First-principles data

At the HSE06 + Boltzmann transport with a constant mean free path level, Bi₂Pt₃S₂ (I2₁3, No. 199) (geometry optimized at the r²SCAN level) (remark: the same calculation in r2SCAN missed its lab check) shows an apparent carrier concentration from the magnitude of the mean Hall coefficient at 295 K of 4.84 ×10²² cm⁻³ and a Hall mobility per nm of mean free path at 295 K of 0.352 cm² V⁻¹ s⁻¹.
At the rev-vdW-DF2//r2SCAN+rVV10 level, MoCl5 adsorbed on a full inhibitor layer of methanesulfonic acid (bound by MeSO3H → CH3SO3* + ½ H2; 6.1 per nm²), less one molecule per cell, on bare W(110) (1.48 nm² cell) (remark: not checked against measurements) shows a non-dissociative adsorption energy (negative if bound) of -1.87 eV.